When the N<sub>i</sub>–Ti<sub>Hf</sub> complex in monoclinic HfO<sub>2</sub> (charge 0, spin 1/2, about C1 symmetry, nucleus: O with 1 N at 1.32 Å, 1 Ti at 1.94 Å and 2 Hf at 2.54 to 2.81 Å, part of the defect, 1.32 Å from the atom with the most spin) is calculated with r2SCAN on HSE06 geometries (remark: this charge is never the stable one), the ¹⁷O quadrupole coupling constant is -8.30 MHz and the net spin within the atom's Voronoi cell is 0.338 electrons.
We ran r2SCAN on HSE06 geometries on the Zn<sub>Al</sub>–C<sub>O</sub> complex in alpha-Al<sub>2</sub>O<sub>3</sub> (charge +2, spin 1/2, about C1 symmetry, nucleus: O with 4 Al at 1.84 to 1.97 Å, 2.62 Å from the atom with the most spin) and found that its ¹⁷O quadrupole coupling constant is 2.12 MHz and its net spin within the atom's Voronoi cell is 0.028 electrons.